r2SCAN+U run on La3MoO6 [R-3] finished: electron effective mass for density of states calculations = 4.2 m₀, effective conduction band density of states (300 K) = 2.1e+20 cm⁻³, energy difference from the first conduction band to the next with the same spin = 0.01 eV, mh = 8.9 m₀, density-of-states mass md* for holes = 6.8 m₀, valence-band effective DOS at 300 K = 4.4e+20 cm⁻³
r²SCAN run on CuS2O7 [P-1] finished: electron effective mass for density of states calculations = 21 m₀, effective conduction band density of states (300 K) = 2.4e+21 cm⁻³, energy difference from the first conduction band to the next with the same spin = 0.03 eV, mh = 29 m₀, density-of-states mass md* for holes = 12 m₀, valence-band effective DOS at 300 K = 1.1e+21 cm⁻³